First-principles data

Within r2SCAN meta-GGA, Hf6Pd7Ga16 in #225 is found to have an incompressibility of 136 GPa.
Within RPBE, the (131) surface of DyNiGe2 in #63 (remark: on (131), next to Dy and Ni) is found to have a dissociative chemisorption energy of H2 with fragments on neighbouring sites at the RPBE level of 0.13 eV.
Sr2GaMoO6 in #87 was studied in r2SCAN+U, where its maximum local moment m_max equals 0.51 μ_B, its magnetisation μ0M equals 0.00 T and its E(lowest non-FM order) − E(FM) equals -7 meV per magnetic atom.
Li2MgSiSe4 in #31 was studied in HSE06 hybrid DFT, where its calculated minimum vertical gap between the valence and conduction bands equals 3.49 eV and its calculated SOC-corrected band gap equals 3.44 eV.